Computed values

[DFT-r2SCAN] perovskite KZnF3 in Pm-3m: electron band mass = 0.46 mₑ
[DFT-PBEsol] tetragonal GaAl2P2As in I-4m2 (remark: doubtful): electron band mass = 0.33 mₑ
[DFT-PBE] trigonal ScAlN2 in P3m1, biaxially strained by -3% in the (0001) plane (remark: doubtful): electron band mass = 0.86 mₑ
[revPBE] zinc blende BAs, at 7.5 GPa: electron band mass = 0.29 mₑ